First-principles data

transition-state theory on HSE06-D3(BJ)//r2SCAN+rVV10 gives the reaction O-Sb(NMe2)2* + H2S → O-Sb(NMe2)(SH)* + HNMe2 (co-reactant's ligand exchange; following O-H* + Sb(NMe2)3 → O-Sb(NMe2)2* + HNMe2; the grafted Sb is bonded to one O of the surface) on α-cristobalite SiO2(101) with 4.9 single silanols per nm² (1.63 nm² cell) (remark: r2SCAN+rVV10 missed its lab check on barriers) a decadic logarithm of the rate per available site in 1/s, from the gas phase over the barrier, at 1 Torr and 100 °C of 2.6, a decadic logarithm of the rate per available site in 1/s, from the gas phase over the barrier, at 1 Torr and 200 °C of 2.4, a decadic logarithm of the rate per available site in 1/s, from the gas phase over the barrier, at 1 Torr and 300 °C of 2.3, a decadic logarithm of the rate per available site in 1/s, from the gas phase over the barrier, at 1 Torr and 400 °C of 2.3, a log10(k/s⁻¹) from the adsorbed state at 100 °C of 7.0 and a log10(k/s⁻¹) from the adsorbed state at 200 °C of 8.0.